First-principles data

r²SCAN+rVV10 run on amorphous Ag23Sb23Se27Te27 (remark: a learned potential made the glass) finished: density = 6.28 g/cm³
r²SCAN+rVV10 run on glassy strontium hafnium aluminum oxide (Sr0.36Hf0.35Al0.29O1.495) (remark: a learned potential made the glass) finished: density = 5.815 g/cm³, Young's modulus = 94.389 GPa, mean coordination of the cations = 5.664, mean bond length = 2.229 Å, formation energy = -3.444 eV/atom
r²SCAN+rVV10 run on glassy hafnium tantalum yttrium silicon oxide (Hf0.63Ta0.19Y0.12Si0.06O2.035) (remark: a learned potential made the glass) finished: density = 8.31 g/cm³
r²SCAN+rVV10 run on glassy zinc silicon indium oxide (Zn0.74Si0.14In0.12O1.2) (remark: a learned potential made the glass) finished: density = 5.23 g/cm³
r²SCAN+rVV10 run on glassy Zr-La-O (cation ratio Zr:La = 91:9) (remark: a learned potential made the glass) finished: density = 5.63 g/cm³
DFT-r2SCAN run on melt-quenched amorphous Co-B-Cr (31 at.% B and 5 at.% Cr, balance Co) (remark: a learned potential made the glass) finished: density = 7.893 g/cm³, mean coordination = 11.9, mean bond length = 2.350 Å, formation energy = 0.000 eV/atom
DFT-r2SCAN run on melt-quenched amorphous Mo-Cu-Ta-Al (24 at.% Cu, 21 at.% Ta and 13 at.% Al, balance Mo) (remark: a learned potential made the glass) finished: density = 10.464 g/cm³, mean coordination = 12.523, mean bond length = 2.805 Å, formation energy = 0.138 eV/atom
a learned potential run on amorphous Ge16Sb14Se70 finished: density = 4.419 g/cm³, number density = 31.701 atoms/nm³
r²SCAN+rVV10 run on amorphous In46Sn29Ga25 oxide (remark: a learned potential made the glass) finished: density = 6.451 g/cm³, Young's modulus = 114.879 GPa, mean coordination of the cations = 5.491, mean bond length = 2.075 Å, formation energy = -1.826 eV/atom
r²SCAN+rVV10 run on amorphous Ge21As9Se70 (remark: a learned potential made the glass) finished: density = 4.15 g/cm³
r²SCAN+rVV10 run on amorphous Si73Ca15Al12 oxynitride with 69% N (remark: a learned potential made the glass) finished: density = 2.898 g/cm³, Young's modulus = 168.761 GPa, mean coordination of the cations = 4.294, mean bond length = 1.890 Å, formation energy = -1.730 eV/atom
r²SCAN+rVV10 run on glassy aluminum silicon barium oxide (Al0.73Si0.22Ba0.05O1.585) (remark: a learned potential made the glass) finished: density = 3.07 g/cm³
a learned potential run on glassy Te-As (24 at.% As, balance Te) finished: density = 5.637 g/cm³, number density = 29.531 atoms/nm³, mean coordination = 2.557
a learned potential run on glassy silicon aluminum strontium yttrium oxide (Si0.41Al0.31Sr0.19Y0.09O1.61) finished: density = 3.168 g/cm³, number density = 70.866 atoms/nm³, mean coordination of the cations = 4.857
DFT-r2SCAN run on melt-quenched amorphous W-B (36 at.% B, balance W) (remark: a learned potential made the glass) finished: density = 16.039 g/cm³, mean coordination = 11.487, mean bond length = 2.615 Å, formation energy = 0.059 eV/atom
r²SCAN+rVV10 run on glassy Zr-Ga-O (cation ratio Zr:Ga = 83:17) (remark: a learned potential made the glass) finished: density = 5.523 g/cm³, Young's modulus = 138.064 GPa, mean coordination of the cations = 6.220, mean bond length = 2.104 Å, formation energy = -3.412 eV/atom